| Crystal | Symmetry | Case | Functional | Remark | Calculated band gap Eg [eV] | lab value |
|---|---|---|---|---|---|---|
| BN (boron nitride) | F-43m | (110) surface, 7.7 Å film | DFT-r2SCAN | - | 3.0 | bulk BN (cubic (zincblende), F-43m): band gap = 6.0 eV (indirect) |
| HfSnS2Se2 | Pm | 2D sheet, 3 layers | PBE+D3(BJ) | - | 0.0 | - |
| NaCl-type lanthanum monoselenide (110) surface | - | 8.5 Å film | DFT (LDA) | - | 0.0 | bulk LaSe (NaCl type, Fm-3m): band gap = 0 eV (a metal, no gap) |
| TaWS4 | Cm | sheet, 1 layer | DFT (LDA) | doubtful: the gap is so narrow that the bands may be crossed or inverted | 0.1 | - |